cubic AuGa2 [No. 225] by the relaxation of a second structure type (r²SCAN) -> calculated rutile-phase KS band gap E_g^KS 0.00 eV